| Crystal | System | Theory | Remark | Result |
|---|---|---|---|---|
| vapor-phase oxidative addition (OA) step Pt(CH3)2(CO) + Cl2 → Pt(CH3)2Cl2(CO) | - | PW6B95-D3(BJ) on a saddle from the learned potential OrbMol-v2 | not checked against measurements; DFT didn't confirm this saddle | saddle-point electronic energy on the singlet PES relative to the reactant asymptote 14.8 kJ mol⁻¹ |
| gas-phase ligand exchange Cu(P(CH3)3)(acac) + Si2H6 → CuH(P(CH3)3) + CH3C(O)CHC(CH3)OSiH2SiH3 | acac: acetylacetonate | r2SCAN-D4 on a saddle from the learned potential OrbMol-v2 | not checked against measurements; DFT didn't confirm this saddle | saddle-point electronic energy on the singlet PES relative to the reactant asymptote 70.3 kJ mol⁻¹ |
| gas-phase abstraction reaction of F atoms with Si(OCH3)4 to give Si(OCH2)(OCH3)3 and HF | - | ωB97M-V on a saddle from the learned potential OrbMol-v2 | not checked against measurements; DFT didn't confirm this saddle | ΔEel(TS) vs. isolated reactants for the S = 1/2 path -5.4 kJ mol⁻¹ |
| vapor-phase oxidative addition (OA) step Mo(CH2CHCHCH2)2 + HCl → MoH(CH2CHCHCH2)2Cl | - | r2SCAN-D4 on a saddle from the learned potential OrbMol-v2 | not checked against measurements; DFT didn't confirm this saddle | transition-state electronic energy relative to the separated reactants, triplet path -3.9 kJ mol⁻¹ |
| gas-phase abstraction reaction of Cl atoms with Al(C2H5)3 to give Al(CH3CH)(C2H5)2 and HCl | - | ωB97M-V on a saddle from the learned potential OrbMol-v2 | not checked against measurements; DFT didn't confirm this saddle | ΔEel(TS) vs. isolated reactants for the S = 1/2 path -60.7 kJ mol⁻¹ |
| gas-phase oxidative addition of PH3 to Ru(tmm)(CO)2 to give RuH(PH2)(tmm)(CO)2 | tmm: trimethylenemethane | ωB97M-V on a saddle from the learned potential OrbMol-v2 | not checked against measurements; DFT didn't confirm this saddle | transition-state electronic energy relative to the separated reactants, triplet path 107.1 kJ mol⁻¹ |
| gas-phase insertion reaction of SiF2 with B(CH3)3 giving CH3B(CH3)SiF2CH3 | - | ωB97M-V on a saddle from the learned potential OrbMol-v2 | not checked against measurements; DFT didn't confirm this saddle | saddle-point electronic energy on the singlet PES relative to the reactant asymptote -4.6 kJ mol⁻¹ |
| gas-phase ligand-exchange reaction ReF6 + SiH3N(CH3)2 → Re(N(CH3)2)F5 + SiH3F | - | PW6B95-D3(BJ) on a saddle from the learned potential OrbMol-v2 | not checked against measurements; DFT didn't confirm this saddle; strong spin-orbit coupling is left out | ΔEel(TS) vs. isolated reactants for the S = 1/2 path -26.8 kJ mol⁻¹ |
| gas-phase abstraction Ru(CH3)Cp(CO)2 + O → Ru(CH2)Cp(CO)2 + OH | - | r2SCAN-D4 on a saddle from the learned potential OrbMol-v2 | not checked against measurements; DFT didn't confirm this saddle | triplet-path energy of transition state 2 of 2 relative to the isolated reactants (electronic, no ZPE) -46.4 kJ mol⁻¹ |
| gas-phase conversion of Sb(N(CH3)2)3 to Sb(N(CH3)2)2(SiH3) by Si2H6 with elimination of SiH3N(CH3)2 | - | PBE0-D3(BJ) on a saddle from the learned potential OrbMol-v2 | not checked against measurements; DFT didn't confirm this saddle | saddle-point electronic energy on the singlet PES relative to the reactant asymptote 91.4 kJ mol⁻¹ |
| the gas-phase oxidative addition RhCl(CO)2 + Cl2 → RhCl3(CO)2 | - | ωB97M-V on a saddle from the learned potential OrbMol-v2 | not checked against measurements; DFT didn't confirm this saddle | saddle-point electronic energy on the singlet PES relative to the reactant asymptote -14.2 kJ mol⁻¹ |
| protonolysis reaction RuCl4(g) + HBr(g) → RuBrCl3(g) + HCl(g) | - | r2SCAN-D4 on a saddle from the learned potential OrbMol-v2 | not checked against measurements; DFT didn't confirm this saddle; a ground state's spin is unsure | saddle-point electronic energy on the singlet PES relative to the reactant asymptote 28.9 kJ mol⁻¹ |